At the r²SCAN level, K2Th2O5 [C2/m] shows a shear modulus of 25 GPa and a Young's modulus of 67 GPa. According to r²SCAN, magnesium chromium nitride (MgCrN$_2$) [R$\bar{3}$m, no. 166] has a shear modulus of 149 GPa and a Young's modulus of 361 GPa. According to r2SCAN+rVV10, H1 Hf20 K1 Te8 [Pm, no. 6] has a shear modulus of 24 GPa and a Young's modulus of 59 GPa. At the r²SCAN level, niobium germanide (NbGe$_2$) [I4/mmm, no. 139] shows a shear modulus of 124 GPa and a Young's modulus of 292 GPa. At the r²SCAN level, intermetallic Ti$_2$Fe$_2$CoAl [P3m1, no. 156] shows a shear modulus of 140 GPa and a Young's modulus of 343 GPa. According to r²SCAN, As5 Nb8 Si11 [P4mm, no. 99] has a shear modulus of 119 GPa and a Young's modulus of 288 GPa. At the r2SCAN+rVV10 level, gallium aluminum antimonide (GaAl$_6$Sb$_7$) [P6$_3$, no. 173] shows a shear modulus of 32 GPa and a Young's modulus of 81 GPa. At the r²SCAN level, intermetallic WCo$_2$Zn [Fm$\bar{3}$m, no. 225] shows a shear modulus of 110 GPa and a Young's modulus of 286 GPa. According to r²SCAN, Al3 As1 S3 [Cmc2$_1$, no. 36] has a shear modulus of 31 GPa and a Young's modulus of 76 GPa. According to r²SCAN, bismuth titanium oxide (BiTi$_8$O$_7$) [Cmmm, no. 65] has a shear modulus of 91 GPa and a Young's modulus of 231 GPa. At the r²SCAN level, aluminum fluoride (AlF$_3$) [Pmmn, no. 59] shows a shear modulus of 48 GPa and a Young's modulus of 104 GPa. According to r²SCAN, intermetallic ZrIrPt$_2$ [P4/mmm, no. 123] has a shear modulus of 127 GPa and a Young's modulus of 326 GPa. At the r2SCAN+rVV10 level, silver copper aluminum sulfide (AgCuAl$_2$S$_4$) [I$\bar{4}$, no. 82] shows a shear modulus of 27 GPa and a Young's modulus of 74 GPa. According to r²SCAN, C3 N1 V4 [R$\bar{3}$m, no. 166] has a shear modulus of 179 GPa and a Young's modulus of 452 GPa. According to r²SCAN, B1 Bi2 Hf3 Ti3 [P$\bar{6}$2m, no. 189] has a shear modulus of 75 GPa and a Young's modulus of 187 GPa. According to r2SCAN+rVV10, Cd3ZnTe2Se2 [Pmn21] has a shear modulus of 16 GPa and a Young's modulus of 43 GPa. According to r²SCAN, B7AsO12 [P-1] has a shear modulus of 18 GPa and a Young's modulus of 45 GPa. According to r²SCAN, Zr5TiNi6As5P [P21/m] has a shear modulus of 78 GPa and a Young's modulus of 204 GPa. At the r²SCAN level, CdZnSn2O6 [Ibca] shows a shear modulus of 64 GPa and a Young's modulus of 169 GPa. According to r2SCAN+U, yttrium gallium tungsten oxide (Y$_{11}$GaW$_{12}$O$_{48}$) [P1, no. 1] has a shear modulus of 67 GPa and a Young's modulus of 174 GPa. At the r²SCAN level, intermetallic LiPd$_2$Al$_3$ [P$\bar{3}$m1, no. 164] shows a shear modulus of 65 GPa and a Young's modulus of 167 GPa. According to r²SCAN, Cu2 Hg1 Li2 S8 Sn2 Zn1 [P$\bar{4}$, no. 81] has a shear modulus of 22 GPa and a Young's modulus of 59 GPa. According to r²SCAN, Co1 Cs1 P2 S2 Zr3 [R$\bar{3}$m, no. 166] has a shear modulus of 54 GPa and a Young's modulus of 136 GPa. According to r²SCAN, intermetallic Hf$_5$Au$_{10}$Zn$_3$In$_2$ [I4/mmm, no. 139] has a shear modulus of 24 GPa and a Young's modulus of 69 GPa. At the r²SCAN level, Bi5Ir2O12 [C2/m] shows a shear modulus of 48 GPa and a Young's modulus of 128 GPa. At the r²SCAN level, hafnium iron silicide (Hf$_3$FeSi$_3$) [Cmcm, no. 63] shows a shear modulus of 101 GPa and a Young's modulus of 250 GPa. According to r²SCAN, lithium titanium nitride (Li$_2$Ti$_4$N$_5$) [P$\bar{3}$m1, no. 164] has a shear modulus of 157 GPa and a Young's modulus of 370 GPa. At the r²SCAN level, CsSrHf6N9 [P312] shows a shear modulus of 73 GPa and a Young's modulus of 188 GPa. According to r2SCAN+rVV10, mercury cadmium indium selenide (HgCdIn$_4$Se$_8$) [F$\bar{4}$3m, no. 216] has a shear modulus of 18 GPa and a Young's modulus of 49 GPa. At the r2SCAN+rVV10 level, sodium barium oxide (Na$_2$BaO$_2$) [P$\bar{3}$m1, no. 164] shows a shear modulus of 36 GPa and a Young's modulus of 92 GPa. According to r2SCAN+rVV10, potassium calcium iodide (K$_4$CaI$_6$) [R$\bar{3}$c, no. 167] has a shear modulus of 7 GPa and a Young's modulus of 19 GPa. At the r2SCAN+D4 level, H4 Li2 O6 Se1 [C2/m, no. 12] shows a shear modulus of 41 GPa and a Young's modulus of 99 GPa.